Within rev-vdW-DF2, solid Ni(C4H11NO)(acac)2 (C4H11NO has SMILES CN(C)CCO) (molecular crystal, space group P-1, 2 formula units per primitive cell) is found to have an average Ni–O bond length of 2.039 Å, an average Ni–N bond length of 2.182 Å, a closest intermolecular O···H contact of 1.67 Å, a closest intermolecular C···H contact of 2.57 Å, a smallest intermolecular O–O separation of 2.64 Å and a closest intermolecular Ni···O contact of 3.99 Å.